Calculations on the reaction O-AlCl2* + H2O → O-AlCl(OH)* + HCl (co-reactant's ligand exchange; following O-H* + AlCl3 → O-AlCl2* + HCl; the grafted Al is bonded to one O and one OH of the surface) on OH-covered a-HfO2 with 6.7 OH sites per nm² (1.19 nm² cell) with HSE06-D3(BJ)//r2SCAN+rVV10 (remark: not checked against measurements; one patch of a glass that a learned potential made) yield an adsorption energy before reaction (negative if bound) of -0.85 eV, a reaction energy (from the separated reactants to the separated products) of 0.48 eV, a reaction energy (from the separated reactants to the separated products, at the best site found) of 0.44 eV, a reaction energy (from the separated reactants to the adsorbed products, before desorption) of 0.04 eV and a desorption energy of the gaseous product of 0.44 eV.
Calculations on a single interstitial Co atom in a-Si4O5N2 (mean over cells' lowest sites) with r2SCAN+rVV10 on r2SCAN geometries (remark: not checked against measurements; a learned potential made the glass) yield a transition level above valence band (+2/+1) of 0.83 eV.
Calculations on gaseous Te(NHMe)2 (name: bis(methylamido)tellurium) with binary-encounter-Bethe (BEB) theory on G0W0 levels//ωB97X-D3(BJ) (remark: not checked against measurements) yield a total electron-impact ionization cross section at 50 eV of 16.7 Å², a total electron-impact ionization cross section at 70 eV of 17.1 Å², a total electron-impact ionization cross section at 100 eV of 16.3 Å², a total electron-impact ionization cross section at 200 eV of 12.6 Å², a total electron-impact ionization cross section at 500 eV of 7.21 Å² and a total electron-impact ionization cross section at 1000 eV of 4.33 Å².
With LAK with a full core hole on r2SCAN geometries, we obtain for an O atom (neighbours Zn at 1.95 Å (which has 4 O), Zn at 1.96 Å (4 O), Ga at 1.98 Å (5 O), Zn at 2.09 Å (5 O)) in amorphous oxide with a metal composition of In:Ga:Zn = 2:1:3 (defect-free, quenched sample 7, 1 eV broadening, energy scale calibrated to ZnO's measured peak) (remark: not checked against measurements; a learned potential made the glass) a peak cross-section of the O K-edge absorption (1st of 6 peaks) of 0.80 Mb, a peak cross-section of the O K-edge absorption (2nd of 6 peaks) of 0.77 Mb, a peak cross-section of the O K-edge absorption (3rd of 6 peaks) of 0.73 Mb, a peak cross-section of the O K-edge absorption (4th of 6 peaks) of 0.63 Mb, a peak cross-section of the O K-edge absorption (5th of 6 peaks) of 0.61 Mb and a peak cross-section of the O K-edge absorption (6th of 6 peaks) of 0.59 Mb.
With rev-vdW-DF2, we obtain for an ordered monolayer of the carboxylic acid C9H18O2 (R-COOH → RCOO* + H*, R = octyl, H* on a surface anion) on Al2O3(1-102) (α phase, clean surface) (remark: this kind of calculation missed its lab check) a packing density with the lowest energy per molecule (out of 2.74 and 4.11) of 4.11 molecules/nm².
With r2SCAN+rVV10, we obtain for the reaction SiH3(g) + Cl* → SiH3Cl(g) (abstraction by a radical) at a surface Sn atom next to Ge on Cl-covered Ge(001)-2×1 (2.56 nm² cell) a zero-point correction to the reaction energy (from the separated reactants to the separated products) of 0.10 eV.
Calculations on an O atom (bonded to 3 Ga; 3.24 Å from the defect) at an O vacancy (charge 0; the missing O was bonded to 3 Ga; nearest metals Ga at 1.4 Å, Ga at 1.5 Å, Ga at 2.8 Å, Ga at 3.2 Å and Ga at 3.3 Å) in amorphous Ga2O3 with r²SCAN (remark: such values missed their lab check; a learned potential made the glass) yield a quadrupole coupling C_Q of ¹⁷O of 6.67 MHz and a field-gradient asymmetry η of 0.03.
Calculations on a Zn atom (bonded to 3 O at 1.84 to 2.02 Å; 3.5 Å from the defect's centre; 0.3 Å into the amorphous In3GaZn2O8 from the interface) at an In vacancy with added 2 H (charge -1; 2.0 Å into the amorphous In3GaZn2O8 from the interface) in a stack of non-crystalline Al2O3 layer over a non-crystalline In3GaZn2O8 underlayer with PBEsol ΔSCF on HSE06 geometries (remark: atoms' shifts narrowly missed their lab check; one small model of the interface) yield a core-level Zn 2p binding-energy shift (relative to the same atom without the defect) of -0.17 eV, an initial-state part of the Zn 2p shift (relative to the same atom without the defect) of -0.20 eV and a final-state (screening) part of the Zn 2p shift (relative to the same atom without the defect) of 0.03 eV.
With r²SCAN, we obtain for CuI [F-43m] (in shear on (111) along [1-10], other stresses relaxed) a stiffness of the softest long-wavelength acoustic wave (at 35% shear strain) of 1.4 GPa.
Calculations on Ir(CH2CHCH2)3* dissociation into Ir(CH2CHCH2)2* and CH2CHCH2* on Ir(211) with 7.7 preadsorbed CO per nm² (1.82 nm² cell) with harmonic transition-state theory on rev-vdW-DF2 (remark: this method missed its lab check on clean surfaces' barriers; any barrier to entering the layer is left out; may be too fast, as any rise to the separated fragments isn't counted) yield a log10 of the reaction probability per collision from the gas (300 °C, if the layer doesn't block it) of 0.0.
With harmonic transition-state theory on rev-vdW-DF2, we obtain for the reaction Zr(cyclo[C(CH3)CHCCHCH])(MeCp)* → Zr(MeCp)* + cyclo[C(CH3)CHCCHCH]* on Al-terminated D023-ZrAl3(110) (remark: this method missed its lab check on barriers; the saddle has no imaginary mode on a rigid slab; the barrier may be too low, as DFT didn't follow the whole path; DFT didn't follow the whole path) a log10 of the backward rate constant in s⁻¹ (300 °C, per site at unit coverages) of 4.6.
With transition-state theory with Eckart tunneling on ωB97M-V//ωB97X-D3(BJ), we obtain for the protolytic elimination of HF from PtF6 + CH3SH to form Pt(CH3S)F5 in the gas phase (remark: this method missed its lab check on rates; in ωB97M-V at 300 °C it's limited by collisions, so only an upper bound; one step's saddle wasn't found in DFT; overstated, as the saddle lies below the reactants; strong spin-orbit coupling is left out) a log10 of the reaction probability per collision (100 °C, high-pressure limit) of 0.0, a log10 of the reaction probability per collision (200 °C, high-pressure limit) of 0.0, a log10 of the reaction probability per collision (300 °C, high-pressure limit) of 0.0 and a log10 of the reaction probability per collision (400 °C, high-pressure limit) of 0.0.
With HSE06 on r2SCAN+rVV10 geometries, we obtain for Pca2₁ Hf0.5Zr0.5O2 with Sr on 6.25% and Nb on 12.5% of the cation sites (stress-free, one quasi-random Hf13Zr13Nb4Sr2O64 cell, uniform polarization reversal with the polar and spacer layers swapping roles) (remark: another path to the same state is lower) a computed band gap (at the transition state) of 4.73 eV.
Calculations on an amorphous Al2O3/bixbyite In2O3(001) heterostructure containing a near-interface C_O center with extra H (0.4 Å into the amorphous Al2O3 from interface 1) with r²SCAN (remark: one site in one model; a metastable level in HSE06; the same calculation in HSE06 missed its lab check) yield a transition level above valence band of bixbyite In2O3 (+1/0) of 1.22 eV and a transition level above valence band of bixbyite In2O3 (0/-1) of 1.60 eV.
Calculations on the ligand transfer F* + SiCl2(CH3)2 → Cl* + SiFCl(CH3)2, which hands Cl to a top Pb atom (originally bonded to 7 F) on beta-PbF2 (111) (1.35 nm² cell) with RPBE//r2SCAN+rVV10 (remark: r2SCAN+rVV10 missed its lab check on barriers; a barrierless path may exist; a lower path may exist) yield an activation barrier (from the start of the path) of 0.52 eV and a transition-state energy (relative to the separated reactants) of 1.00 eV.
With HSE06 on r2SCAN geometries, we obtain for an O atom (bonded to 3 Ga; to 1 In and 2 Ga without the defect; 2.36 Å from the defect) at an O vacancy (charge +2; the missing O was bonded to 1 In and 2 Ga; nearest metals Ga at 2.1 Å, Ga at 2.4 Å, Ga at 2.8 Å, In at 3.2 Å and Ga at 3.4 Å) in a-InGaO (In:Ga = 1:2) (remark: such values missed their lab check; a learned potential made the glass; includes a lasting rearrangement of the glass) a quadrupole coupling C_Q of ¹⁷O of 6.68 MHz.
With r2SCAN+rVV10, we obtain for the reaction Ge-O + NH3 → Ge-NH2 + H-O of one molecule with one Ge-O bond in amorphous GeO2 (at one 1.77 Å bond picked as typical, with the attacked Ge bonded to 4 O, and the leaving O to 2 Ge at an angle of 113° to the bond, at the transition state) (remark: a learned potential made the glass; other bonds change too; the attacked bond doesn't fully break) a Bader charge of the attacked Ge of 2.48 e, a Bader charge of the leaving O of -1.28 e, a Bader charge of the molecule's N of -1.35 e and a Bader charge of the transferred H of 0.68 e.
With LAK on r2SCAN geometries, we obtain for an O atom (bonded to 2 In, 1 Ga and 1 Zn; 3.08 Å from the defect) at an O vacancy (charge 0; the missing O was bonded to 1 In and 2 Ga; nearest metals In at 1.6 Å, Ga at 1.8 Å, Ga at 2.1 Å, In at 2.9 Å and In at 3.6 Å) in amorphous oxide with a metal composition of In:Ga:Zn = 2:3:1 (remark: such values missed their lab check; a learned potential made the glass; the sign means little, as η is near 1) a quadrupole coupling C_Q of ¹⁷O of 2.09 MHz.
With r2SCAN with half a core hole, we obtain for an O atom (neighbours Ga at 1.89 Å (which has 4 O), Zn at 1.97 Å (3 O), Zn at 2.06 Å (4 O), Zn at 2.28 Å (5 O); 2.22 Å from the defect) at an O vacancy (charge +2; the missing O was bonded to 4 Zn; nearest metals Zn at 2.1 Å, Zn at 2.4 Å, Zn at 2.6 Å, Zn at 3.0 Å and Ga at 3.2 Å) in amorphous Ga-Zn oxide (Ga:Zn = 1:5) (1 eV broadening, energy scale calibrated to ZnO's measured peak) (remark: such values missed their lab check; a learned potential made the glass; includes a lasting rearrangement of the glass) an onset of the O K-edge absorption (where the cross-section reaches 0.25 Mb) of 532.11 eV, a centroid of the O K-edge absorption (over 528 to 548 eV) of 538.59 eV, a peak energy of the O K-edge absorption (1st of 2 peaks) of 535.6 eV and a peak energy of the O K-edge absorption (2nd of 2 peaks) of 545.0 eV.
With r²SCAN, we obtain for interstitial beryllium (Be_i) diffusion in columbium carbide [Fm-3m, cubic] a Bader charge of Be (at the transition state) of 1.56 e, a magnetic moment of Be (at the transition state) of 0 μB, a relaxation volume (at the transition state) of 10.5 Å³, a shortest Be-C distance (at the transition state) of 1.62 Å and a shortest Be-Nb distance (at the transition state) of 2.05 Å.
With DD-PBE0 on HSE06 geometries, we obtain for a S_Si-N_Si pair in elemental silicon-I (charge 0, spin 1/2, about C3v symmetry, nucleus: Si with 1 N at 1.83 Å and 3 Si at 2.36 to 2.42 Å, 4.58 Å from the atom with the most spin, mean of 3 alike) (remark: the cell is far too small for this state; sensitive to the k-mesh; rough, as it's sensitive to the k-mesh; the isotropic part lacks core polarization) an isotropic ²⁹Si hyperfine coupling a of -5.37 MHz and an axial ²⁹Si hyperfine coupling b (A∥ = a + 2b) of -1.19 MHz.
With PBEsol on HSE06 geometries, we obtain for Co_Ti in anatase titanium(IV) oxide [I41/amd, tetragonal] (charge -2, spin 3/2, about C2 symmetry, nucleus: Ti with 6 O at 1.83 to 2.00 Å, 3.76 Å from the atom with the most spin, mean of 2 alike) (remark: not checked against measurements; another electronic state than HSE06's) a quadrupole coupling eQVzz/h of ⁴⁷Ti of -22.8 MHz.
Calculations on a Zn atom (bonded to 4 O; 4.00 Å from the defect) at an O vacancy with one H 4.2 Å away (charge -1; as H on metal; the missing O was bonded to 1 In and 3 Zn; the metals nearest to the vacant site are Ga at 1.5 Å, In at 1.8 Å, Zn at 2.5 Å, Zn at 2.6 Å and Zn at 3.3 Å) in amorphous oxide with a metal composition of In:Ga:Zn = 1:1:4 with LAK on r2SCAN geometries (remark: such values missed their lab check; a learned potential made the glass; metals trap two of the electrons, and in HSE06 such forms are almost never as stable as charge +1) yield a quadrupole coupling C_Q of ⁶⁷Zn of 16.0 MHz.
Calculations on the reaction InCl(g) → InCl* (adsorption of a growth species) on clean GaAs(111)A-(2×2) surface (1.66 nm² cell) with ωB97M-V//r2SCAN+rVV10 (remark: not checked against measurements) yield an adsorption energy (negative if bound) of -0.58 eV.
Calculations on In_P in zinc-blende indium monophosphide (net spin 0 μB at charge +4 and 1 μB at charge +3) with DD-r2SCAN (remark: one charge is never the lowest (negative U); such values missed their lab check) yield a relaxation energy (charge +4, from the geometry of charge +3) of 0.54 eV and a relaxation energy (charge +3, from the geometry of charge +4) of 0.55 eV.
With HSE06, we obtain for fluorine substituting for oxygen in amorphous indium gallium zinc oxide (In:Ga:Zn = 2:1:2) (at an O site originally bonded to Zn at 1.88 Å, Ga at 2.07 Å, In at 2.16 Å, In at 2.34 Å) (remark: a learned potential made the glass; not checked against measurements; one site in one model) a Fermi level, counted upwards from the conduction band minimum, at which the ion takes two electrons and parts into a neutral O vacancy and a distant ion (charge +1) of 0.88 eV.
Calculations on the reaction Ni(CH2CHCH2)2* → Ni(CH2CHCH2)(CH2CHCH)* + H* on Ni-terminated δ-Ni2Si(100) (axes b < a < c) precovered with 6.7 CH3 per nm² (1.05 nm² cell) with rev-vdW-DF2 (remark: the surface itself rearranges; the layer rearranges into a higher form than its reference, and a lower one may exist; getting through the layer probably has a higher barrier) yield a C-H distance in the transition state (breaking bond) of 1.73 Å, a magnitude of the transition state's imaginary frequency (rigid slab) of 741 cm-1, a net Bader charge on the adsorbate in the transition state of -0.26 e and a zero-point correction to the forward barrier of -0.15 eV.
With RPBE ΔSCF on r2SCAN+rVV10 geometries, we obtain for a Ru atom (in O3Ru; bonded to 3 O, and to Si and 2 Co of the surface) of reacted RuO4 (split into O3Ru (on Co and Si) and O (on Co and Si)) on CoSi2(111) (bare, Si-Co-Si termination) (coverage 0.91 per nm²) (remark: its lab check passed, but had no case like this; its calibration, in a metal, may not carry over; other products may be lower; less sure for a transition metal in a compound) a core-level Ru 3d5/2 binding energy (from the Fermi level, calibrated to one measured line) of 279.94 eV.
Calculations on the second intermediate in the aqueous cleavage of the Si-Si bond of Si(OH)3-Si(OH)3 (a cluster model of silicon) by water (3 further explicit waters, in pure water, associative path; at this point: with the bond broken and a new group on the center) with B3LYP-D4/C-PCM yield a Si-Si distance (bond to the leaving group) of 4.026 Å.
Calculations on a F_i-Be_Si pair in 4H-carborundum (4H polytype, charge -1, C1 symmetry, atom: the defect's F, with 1 C and 1 Be as neighbours) with r²SCAN yield an on-site force constant (stiffest axis, with all other atoms held) of 42.0 eV/Å², an on-site force constant (middle axis, with all other atoms held) of 5.21 eV/Å² and an on-site force constant (softest axis, with all other atoms held) of 1.34 eV/Å².
Calculations on a surface Ru atom (bonded to H and 9 Ru, and to C of the adsorbate; level with the adsorbate-free surface's top heavy atom) beside intact adsorbed CpH on uncovered (0001) face of ruthenium (coverage 0.99 per nm²) with r2SCAN ΔSCF on r2SCAN+rVV10 geometries (remark: its lab check passed, but had no case like this) yield a core-level Ru 3d5/2 binding energy (from the Fermi level, calibrated to one measured line) of 279.71 eV, a core-level Ru 3d5/2 binding-energy shift (relative to the substrate's own line) of -0.29 eV, an initial-state part of the Ru 3d5/2 shift (relative to the substrate's own line) of -0.24 eV and a final-state (screening) part of the Ru 3d5/2 shift (relative to the substrate's own line) of -0.05 eV.
Calculations on the reaction O-H* + SiMe4 → O-SiMe3* + CH4 (first ligand exchange) on OH-covered a-SiO2 with 4.1 OH sites per nm² (1.45 nm² cell) with transition-state theory on rev-vdW-DF2//r2SCAN+rVV10 (remark: r2SCAN+rVV10 missed its lab check on barriers; one patch of a glass that a learned potential made; the reference surface relaxed to a lower form) yield a log10 of the rate constant of crossing the barrier in s⁻¹ (from the adsorbed state, 300 °C) of 1.3 and a log10 of the rate constant of crossing the barrier in s⁻¹ (from the adsorbed state, 400 °C) of 3.1.